We ran DD-PBE0 on HSE06 geometries on a substitutional chromium atom in carbon (Fd-3m, No. 227) (charge 0, spin 1, about Td symmetry, nucleus: C with 4 C at 1.50 to 1.56 Å, 2.57 Å from the atom with the most spin, mean of 12 alike) and found that its ¹³C Fermi contact term a is 13.6 MHz, its dipolar ¹³C hyperfine coupling constant T (A∥ = a_iso + 2T) is 1.61 MHz and its local spin population from Voronoi analysis is 0.016 electrons.

When a complex of antisite carbon on the silicon sublattice and an oxygen atom occupying a carbon lattice site in zinc-blende silicon carbide (3C polytype, charge +1, spin 1/2, about C3v symmetry, nucleus: C with 4 Si at 1.88 to 1.89 Å, 4.4 Å from the atom with the most spin, mean of 3 alike) is calculated with r²SCAN on HSE06 geometries (remark: in a test radical the isotropic part was over 25% off the all-electron value), the ¹³C Fermi contact term a is 24.2 MHz and the dipolar ¹³C hyperfine coupling constant T (A∥ = a_iso + 2T) is 0.98 MHz.